Simulation summary

At the r²SCAN-D4/SMD//B3LYP-D4 level, the water-induced splitting of the Si–N linkage of SiF3-NHSi(NH2)3 (a molecular model of silicon nitride) in aqueous media (3 additional explicit water molecules, pure water, associative mechanism) (remark: this method missed its lab check) shows a Gibbs free energy of the product complex relative to the separated reactants at 25 °C of -61.6 kJ mol⁻¹.
According to r²SCAN, Er on In's site in InAl3P4 (space group P-43m) (an ordered alloy) has a nearest-neighbour Er–P distance, charge state 0 of 2.63 Å and a displacement of Er from the lattice site in charge state 0 of 0.02 Å.